Formula & Space group & Functional & Remark & ΔH$_{mix}$ relative to AuCuSn$_{2}$ (R3) and PdCuSn$_{2}$ (R3) [meV atom⁻¹] \\
\hline
rhombohedral Sn$_{6}$Cu$_{3}$AuPd$_{2}$ & R3 & GGA-PBEsol & doubtful & -11.20 \\